HSE06 gives a Ga atom (bonded to 4 O at 1.86 to 2.02 Å and 1 F at 1.97 Å; bonded to the added F; 2.4 Å into the amorphous InGaZnO4 from the interface) at an O vacancy with added H and F (charge +2; 2.9 Å into the amorphous InGaZnO4 from the interface) in a stack of SiO₂ on InGaZnO₄ (both amorphous) (remark: one small model of the interface; includes a wider rearrangement of the stack) an intrinsic-atomic-orbital (IAO) charge of Ga (ground state) of 1.12 e.
r²SCAN+rVV10 predicts that the reaction O-Si(OEt)3* + N2H4 → O-Si(OEt)2(NHNH2)* + EtOH (co-reactant's ligand exchange; following O-H* + Si(OEt)4 → O-Si(OEt)3* + EtOH; the grafted Si is bonded to one O of the surface) on α-cristobalite SiO₂(101) with a single-silanol density of 4.9 nm⁻² (cell area 1.63 nm²) has a length of the new Si-N bond in the product of 1.73 Å and a length of the new H-O bond in the product of 0.98 Å.
rev-vdW-DF2//r²SCAN+rVV10 predicts that OH adsorption on AlN(10-10) bearing Al–NH₂ and N–H terminations, one per top atom (associative (non-dissociative) adsorption at 1.08 nm⁻²) (remark: not checked against measurements) has an adsorption energy (negative if bound) of -1.25 eV.
ωB97X-D3(BJ) gives the transition state for the gas-phase ligand-exchange reaction SnHCl₃ + SiH₄ → SnH₂Cl₂ + SiH₃Cl (on the singlet surface) a magnitude of the imaginary frequency of 328 cm-1, a Sn-Si distance (additional bond between the two reactants) of 3.11 Å, a Sn-Si Mayer bond order (additional bond between the two reactants) of 0.20 and a total Hirshfeld charge on the first reactant's atoms of -0.07 e.
HSE06 ΔSCF on r²SCAN+rVV10 geometries predicts that a Ti atom (in ClTi; bonded to Cl, and to 3 O of the surface) of the adsorbed product of the step O-H* + (O)2TiCl2* → (O)3TiCl* + HCl (earlier: TiCl4 binds at O-H and loses Cl as HCl, then the grafted group loses Cl as HCl to another O-H) on hydroxyl-terminated α-Al₂O₃(0001) at a bridging OH coverage of 15.3 nm⁻² (0.73 nm⁻² coverage) (remark: not checked against measurements; the product may have lower forms; less sure, as electrons probably drifted into a level that the hole pulls down; less sure for a transition metal in a compound) has a core-level Ti 2p3/2 binding-energy shift (relative to Ti bonded to 4 Cl in gaseous TiCl4) of -3.59 eV.
HSE06 ΔSCF on r²SCAN geometries predicts that the (O_{P} + Si_{In}) complex in InP (charge +2, atom: Si with 1 O at 1.63 Å and 3 P at 2.30 to 2.35 Å, part of the defect) (remark: such values missed their lab check; one k-point can split like atoms by about 0.3 eV; the frozen core may make Si's shifts 10 to 20% too large) has a core-level Si 2p binding-energy shift (relative to Si on In's site at charge +1) of 0.30 eV.
DD-r²SCAN gives the (Nb_{Zr} + Si_{Zr}) complex in monoclinic ZrO₂ (most stable geometry for each charge state) (remark: its two charges lie on unlike sites or axes; not checked against measurements) a transition level above valence band (0/-1) of 4.79 eV, a pressure coefficient of the transition level's height above the valence band (0/-1) of 24 meV/GPa and a pressure coefficient of the transition level's depth below the conduction band (0/-1) of -22 meV/GPa.
HSE06 predicts that H interstitial defect in a low-density amorphous InGaZnO₄ network (5.53 g cm⁻³) (simulation cell of 168 atoms, sample ID 8, Fermi level at the conduction band bottom, energies vs. ½H₂) (remark: a learned potential made the glass; the activation energy is too high, to judge by measurements) has a lowest formation energy plus long-range migration barrier (charge +1) of 0.40 eV.